First-principles data

* Ge4SnSTe4 (space group R-3m): r2SCAN density 6.053 g/cm³, mean distance to the nearest neighbour 2.936 Å, lattice constant a 4.196 Å, lattice constant c 51.38 Å, mean distance from the Ge site to its 6 nearest neighbours 2.930 Å
* orthorhombic AlBP3Sb (space group Imm2): r2SCAN density of states within about 0.2 eV of the Fermi level 0.182 states/eV per atom
* monoclinic Co3FeMnNi2Pt (space group P2/m), +2.4% biaxial strain in the (001) plane: PBEsol density of states within about 0.2 eV of the Fermi level 1.085 states/eV per atom, spin polarisation near the Fermi level -27.17 %, largest spin moment on one atom 3.050 μB, energy relative to the unstrained cell 15.72 meV/atom, mean in-plane stress, positive in tension 9.144 GPa
* rhombohedral Cd7S5SeTe (space group R3m), at 1.5 GPa: r2SCAN change in volume -1.907 %
* trigonal Al2B2MoNb3 (space group P3m1): PBEsol elastic constant C33 265.5 GPa, elastic constant C44 140.9 GPa, Poisson's ratio (Hill average) 0.232, longitudinal speed of sound in a polycrystal 7.029 km/s, transverse speed of sound in a polycrystal 4.150 km/s, elastic Debye temperature 559.7 K
* rhombohedral Hf2Mn3Ru (space group R-3m): GAM (remark: doubtful: it includes the strain energy of another functional's geometry) formation energy -0.10 eV per atom
* monoclinic Ge5Si2Sn7 (space group Cm): N12 density of states within about 0.4 eV of the Fermi level 0.079 states/eV per atom
* rhombohedral CdIn4P4S (space group R3m), +2% biaxial strain in the (0001) plane, other dimensions held: PBEsol electron effective mass 0.04 electron masses
* monoclinic AgBiCuF8 (space group Cm), -0.75% uniaxial strain along [100]: r2SCAN largest spin moment on one atom 0.779 μB
* Zr2Co6B (space group Fm-3m): SevenNet-0 (machine-learned potential) formation energy -0.32 eV per atom
* tetragonal Cs2F5KOZr (space group I4mm): PBEsol formation energy -3.16 eV per atom
* orthorhombic C6CrSi4Zr (space group Pmm2): PBEsol volume 11.2 Å³ per atom
* triclinic C26H10F2N4S2 (space group P-1), at 3 GPa: HLE17 (remark: doubtful) electron effective mass 1.09 electron masses
* tetragonal BiO6Ti2Y (space group I4mm): PET-OMat-S (machine-learned potential) bulk modulus 88 GPa
* tetragonal Sn3Y (space group P4/mmm): LDA volume 24.3 Å³ per atom
* orthorhombic CuIr6Ti5 (space group Immm): BEEF-vdW theoretical band gap 0.00 eV
* monoclinic Cd2K2PbTe4 (space group C2/m): LMBJ hole mass (harmonic mean over directions) 0.708 m_e
* trigonal Hg2Pb2STe3 (space group P3m1): r2SCAN formation energy -0.22 eV per atom
* tetragonal Cu2S5Sc2 (space group P4_2/m): r2SCAN volume 18.5 Å³ per atom
* CdZn4SeTe4 (space group Cm): Stillinger-Weber (force field) volume 28.2 Å³ per atom
* PbPt2S3Se3 (space group Cm): rev-vdW-DF2 mean distance from the Pb site to its 6 nearest neighbours 2.768 Å
* Ca2LaNbO6 (space group P21/c): r2SCAN electron effective mass 1.17 electron masses
* trigonal Cu5NiRh4 (space group P3m1), -0.5% biaxial strain in the (0001) plane: HISS magnetic moment 0.48 μB per atom
* Ba2AlSiP (space group P21/m): LDA (remark: doubtful: the gap is so narrow that the bands may be crossed or inverted) theoretical band gap 0.11 eV